With GGA-PBEsol, we obtain for a neutral phosphorus monovacancy in triclinic Cs$_{2}$Al$_{2}$P$_{2}$O$_{9}$ (P$\bar{1}$, No. 2) (45-atom supercell, referenced to the pure elements) a defect formation enthalpy ΔH$_{f}$ of 11.93 eV.

Calculations on a neutral interstitial hydrogen atom in tetragonal HfSnO$_{4}$ (P$\bar{4}$2$_{1}$m, No. 113) (24-atom supercell, referenced to the pure elements) with r²SCAN yield a defect formation enthalpy ΔH$_{f}$ of 1.85 eV.

With LDA, we obtain for a neutral copper monovacancy (site 1 of 5) in tetragonal Ti$_{6}$Cu$_{5}$Al (P4mm, No. 99) (48-atom supercell, referenced to the pure elements) (remark: doubtful: it includes the strain energy of another functional's geometry) a defect formation enthalpy ΔH$_{f}$ of 1.50 eV.

With PET-OMat-S (machine-learned potential), we obtain for neutral antisite silicon on the palladium sublattice in tetragonal CoPdSi (P4/nmm, No. 129) (24-atom supercell, referenced to the pure elements) a defect formation enthalpy ΔH$_{f}$ of 0.99 eV.